Calculated properties

compound; symmetry; system; experiment; functional; remark; result
(100) tetragonal ZrO2 surface; -; 10.8 Å film; ZrO2 (tetragonal, P42/nmc): mean surface energy = 0.9 J/m² (nanostructure, surface enthalpy, nanocrystalline samples, area from XRD crystallite size, oxide melt solution calorimetry); PBE; doubtful: it includes the strain energy of another functional's geometry; E_surf 1.04 J m⁻²
LiCl; Immm; neutral native Cl interstitial (Cl(i)), under +1.5% of biaxial strain in the (110) plane, 54-atom cell, Cl-rich; -; PBEsol; doubtful; E_form 2.24 eV
ordered Ga0.75Al0.25As; Pmm2; Zn-on-Al substitution (Zn(Al)), 1 in 4; -; PBE+D3(BJ); doubtful: it includes the strain energy of another functional's geometry; ΔE_sub 0.91 eV
In2GaAlN4; P3m1; Si-on-Al substitution (Si(Al)), 1 in 4; -; PBEsol; -; "theoretical widest band gap in the vicinity of the Fermi level 0.375 eV; theoretical electronic gap between occupied and empty levels 0.000 eV"
AlBN2; -; sheet; -; WC; -; IP 5.32 eV
W5Mo; Cmmm; -; -; PBEsol; -; electronic DOS in a window of about ±0.2 eV centered on the Fermi energy 0.503 states/eV per atom
(110) ordered W0.5Mo0.5Si2 surface; C2/m; 5.9 Å film; -; AM05; -; theoretical band gap 0.00 eV
CdSiCTe; P3m1; Ga-on-Si substitution (Ga(Si)), 1 in 9; -; PET-OMAD-S (machine-learned potential); -; ΔE_sub -0.14 eV
CaBaHfZrO6; Pm; -; -; PBEsol; doubtful; harmonic mean of the directional hole effective masses 2.149 mₑ
PtNiSi2; Pmn21; -; -; LDA; -; V/N 13.2 Å³ per atom
TiTaC2; R-3m; neutral C vacancy defect (Vac(C)) (next to 6 Ta), 32-atom cell, from the pure elements; -; PBE; doubtful: it includes the strain energy of another functional's geometry; E_form 0.63 eV
Si8C5Ge3; P-4; -; -; r2SCAN; -; "theoretical widest band gap in the vicinity of the Fermi level 0.455 eV; theoretical electronic gap between occupied and empty levels 0.455 eV"
Ba2SnGe5; Amm2; -; -; PBE; -; electronic DOS in a window of about ±0.4 eV centered on the Fermi energy 0.324 states/eV per atom
CuAgAl2Se4; I-4; neutral Cu vacancy defect (Vac(Cu)), 32-atom cell; -; PBEsol; -; "mean outward relaxation of the nearest neighbours around the defect -0.116 Å; maximum atomic displacement in the host lattice 0.137 Å"
FeTeSe; Pmn21; (100) surface, 5.6 Å film; -; PBE; doubtful; E_surf 0.97 J m⁻²
Co2PBr; P-6m2; -; -; PBE; -; V/N 14.5 Å³ per atom
CaMoO4; -; (001) film, about 8 Å thick, with Se for the outermost O; -; PBEsol; -; IP 5.74 eV
(10-11) rhombohedral Bi surface; -; 7.4 Å film; Bi (phase not stated): mean surface energy = 0.55 J/m² (523 K); SevenNet-0 (machine-learned potential); -; E_surf 0.17 J m⁻²
BaFe2HfO6; R3; -; -; PBE; -; largest single-site spin moment (m_max) 3.737 Bohr magnetons
(100) RuB2 surface; Pmmn; 5.7 Å film; -; PBEsol; -; electron work function 5.14 eV
PbCdSeTe; R3m; -; -; HSEsol; doubtful: the step to a band edge, which was taken from another method's bands, may not hold here; theoretical band gap 0.44 eV
(111) δ-TiH2 surface; Fm-3m; 10.2 Å film; -; MACE-MPA-0 (machine-learned potential); -; E_surf 1.42 J m⁻²
NiTeSe; P3m1; (11-20) surface, 7.4 Å film; -; PBEsol; -; "mean NN distance 2.366 Å; slab thickness between the outermost nuclei 5.831 Å; shortest interatomic distance 2.294 Å"
anti-CdI2-type Ti2O; P-3m1; -; -; PBEsol; -; electronic DOS in a window of about ±0.2 eV centered on the Fermi energy 0.362 states/eV per atom
Ba3HfTi2O9; Pmm2; Pb substituting for Ba (site 1 of 2), 1 in 6; -; HSE06; -; "theoretical widest band gap in the vicinity of the Fermi level 3.747 eV; theoretical electronic gap between occupied and empty levels 3.747 eV"
Al2PAs; Pm; -; -; PBEsol; -; formation energy per atom -0.50 eV atom⁻¹
TiNbRu4Al2; R-3m; neutral Ru-on-Ti antisite defect (Ru(Ti)), 32-atom cell, from the pure elements; -; r2SCAN; -; E_form 2.70 eV
AgO; I41/a; (001) surface, 9.2 Å film; -; PBE; doubtful: it includes the strain energy of another functional's geometry; E_surf 0.59 J m⁻²
ordered Ba0.5Sr0.5F2; R-3m; neutral F vacancy defect (Vac(F)) (4-fold site), 24-atom cell, from the pure elements; -; SevenNet-l3i5+D3(BJ) (machine-learned potential); -; E_form 6.21 eV
TaNbAsP; Imm2; (100) surface, 5.0 Å film; -; optB88-vdW; doubtful: it includes the strain energy of another functional's geometry; E_surf 2.51 J m⁻²
Janus SnSSe; P3m1; neutral Se vacancy defect (Vac(Se)), under +0.8% of biaxial strain in the (0001) plane, 27-atom cell, from the pure elements; -; PET-OMat-S+D3(BJ) (machine-learned potential); -; E_form 1.66 eV
PtCo3; Cmmm; -; -; optB86b-vdW; -; magnetic moment per atom 1.35 μB per atom